Within r2SCAN+rVV10, the reaction O-H* + GeCl4 + pyridine → O-GeCl3* + pyridine·HCl (first ligand exchange) on (101)-oriented alpha-cristobalite SiO2 with a silanol number of 4.9 OH/nm2 (all single silanols) (1.63 nm² cell) is found to have a difference in surface-normal dipole per cell, reacted surface without any gaseous product minus the step's starting surface (positive towards the vacuum) of 0.24 e Å.
Within r2SCAN+rVV10, the etch step H(g) → H (on the site's neighbour Ge), with the surface's Ge-Ge parted (the first reaction of H• near the Ge-Ge back bond of (*Ge)2GeH2; once the site has reacted with 1 H2) on H-terminated Ge(100)-(2×1) (one H per dimer atom) (1.28 nm² cell) is found to have a dipole change Δμ per cell along the outward surface normal (adsorbed-product state minus starting surface) of -0.06 e Å.
Within r2SCAN+rVV10, the etch step (*Si)2(*SiI)SiI + H(g) → Si-H-Si, with the radical bridging the two atoms whose bond has parted (H• breaking the Si-Si back bond) on I-terminated Si(100)-(2×1) (one I per dimer atom) (1.18 nm² cell) (remark: includes the strain of a crowded layer) is found to have a post-reaction outward dipole of the simulation cell minus that of the pre-reaction surface (any gas-phase product excluded) of 0.02 e Å.